Ge–Ge bond scission in the Ge model cluster Ge(OH)2F–GeH3 by F⁻(aq), 3 extra explicit H2O, [etchant] = 1 M, associative pathway | ωB97M-V/SMD//B3LYP-D4 (remark: this method missed its lab check; B3LYP-D4 and ωB97M-V disagree, so the saddle may be misplaced; a lower path may exist; ωB97M-V's barriers for Ge and SiGe are far above those from measured etch rates) | gas-phase electronic contribution to the activation free energy at 25 °C: -28.8 kJ/mol | implicit solvation contribution to the free energy barrier at 25 °C: 94.5 kJ/mol | vibrational zero-point term in the activation Gibbs energy at T = 25 °C: 10.9 kJ/mol | thermal enthalpy correction to ΔG‡ (excluding ZPE) at 25 °C: -6.0 kJ/mol | entropic contribution (−TΔS‡) to the Gibbs free energy of activation at 25 °C: 69.6 kJ/mol
α-cristobalite SiO2(101) slab bearing 4.9 single silanols (≡Si-OH) per square nanometer of surface, band of the torsion of OH bonded to Si (one mode per cell) at the reacting site after the step O-H* + HfI4 → O-HfI3* + HI, cell area 1.6 nm² | rev-vdW-DF2 (remark: such values missed their lab check in r2SCAN+rVV10; the product may have lower forms) | wave number (harmonic): 449 cm-1
AlN, Hf substituting for Al complexed with Sc substituting for Al (HfAl–ScAl), global-minimum configuration found for each charge state | DD-r2SCAN (remark: not checked against measurements) | relaxation volume (charge state +1, electron reservoir at the VBM): 14.8 Å3 | relaxation volume in charge state +1 with the Fermi level at the conduction band minimum: 21.8 Å3 | change in formation energy per unit tensile biaxial strain in the (001) plane for charge state +1 with the Fermi level at the valence band maximum: -323 meV/% | rate of change of the formation energy with uniaxial-stress tensile strain along [100], q = +1, Fermi energy at the valence band edge, lowest value over orientations: -120 meV/% | upper limit over orientations of the formation energy vs. tensile strain slope, uniaxial stress along [100], charge +1, Fermi energy at the valence band edge: -113 meV/%
AlH(CH3) on the Al/Sc-terminated (111) surface of Al3Sc at an initial N(CH3)2 coverage of 4.3 nm⁻², surface cell area 1.16 nm² | rev-vdW-DF2 (remark: the layer rearranges into a higher form than its reference, and a lower one may exist) | net Bader charge of the adsorbate: 0.84 e | ΔΦ_ads: -0.08 eV | maximum harmonic vibrational wavenumber of the adsorbate: 2992 cm-1
Pca2_1 HfO2 (001) slab in vacuum (6 cation layers), polar axis c, 1×2 cell, with 2 × (OH⁻ added on the positive face and H⁺ added on the negative face), doped with 2 N for O and 1 O vacancy per 52 Å² cell, dopants in the outermost cation layer at the polarization's positive face | r2SCAN+rVV10 (remark: not checked against measurements; includes a lasting rearrangement of the host) | average change in bond vectors upon doping, cation layer 1 counted from the polarization-positive face: 0.50 Å | average change in bond vectors upon doping, cation layer 2 counted from the polarization-positive face: 0.17 Å | average change in bond vectors upon doping, cation layer 3 counted from the polarization-positive face: 0.04 Å | average change in bond vectors upon doping, cation layer 4 counted from the polarization-positive face: 0.01 Å | average change in bond vectors upon doping, cation layer 5 counted from the polarization-positive face: 0.01 Å | average change in bond vectors upon doping, cation layer 6 counted from the polarization-positive face: 0.00 Å
a shorted capacitor of polar (Pca21) Hf0.5Zr0.5O2 (001) between Ta-ended TaN(111) electrodes, 8 cation planes thick, ordered alloy, rock-salt TaN strained to fit the film, abrupt single-domain model, polarization counted from cubic fluorite, with 1/2 O added and 1/2 H added for each outermost cation at its top interface, polarized away from the top interface, at the interface that the polarization points away from | r2SCAN+rVV10 (remark: not checked against measurements; an electrode reconstructed) | surface density of contacts between the film's H and the electrode's Ta: 5.0 per nm² | minimum distance between H in the film and Ta in the electrode: 1.83 Å | interatomic distance averaged over H(film)···Ta(electrode) contacts: 1.93 Å | surface density of contacts between the film's O and the electrode's Ta: 32.8 per nm² | minimum distance between O in the film and Ta in the electrode: 2.06 Å | interatomic distance averaged over O(film)···Ta(electrode) contacts: 2.19 Å
(111)B-oriented InAs with a clean 2×2 surface, reaction Zn(CH3)2(g) → ZnCH3* + CH3* (dissociative adsorption) at two atoms of one trimer (bare As and bare As), 1.92 nm² surface cell | r2SCAN+rVV10 (remark: other bonds change too) | ΔZPE of reaction (separated reactants → product): 0.07 eV
anatase TiO2 (I4_1/amd), N substituting for O (NO), total magnetic moment 2 μB for q = +3 and 1 μB for q = +2, metastable configuration at q = +2 | DD-r2SCAN (remark: one charge is never the lowest (negative U)) | configuration-coordinate difference ΔQ between the q = +3 and q = +2 equilibrium geometries: 4.22 amu^½ Å | max. atomic displacement, +3/+2: 0.63 Å